DFT results

LAK on r2SCAN geometries run on amorphous InGaZnO4 (a-InGaZnO4), In atom (bonded to 5 O; 2.73 Å from the defect) at interstitial H (charge -1; as H on metal; nearest metals Zn at 1.6 Å, Zn at 1.8 Å, In at 2.7 Å, In at 2.7 Å and Zn at 3.2 Å) (remark: such values missed their lab check, which had only other elements; a learned potential made the glass; usually not the lowest form at this charge; includes a lasting rearrangement of the glass) finished: ¹¹⁵In NQCC (C_Q) = 260 MHz